DFT results

According to LDA, the (100) surface of Mg2Ga2Al3 in C2/m (9.5 Å film) (remark: doubtful: it includes the strain energy of another functional's geometry) has a γ_surf of 0.85 J m-2.
At the MACE-MPA-0 (machine-learned potential) level, RbTlLaInO4 in P2/m, no. 10 shows a ΔH_mix relative to Rb2LaInO4 (P2/m) and Tl2LaInO4 (P2/m) of 11.52 meV/atom.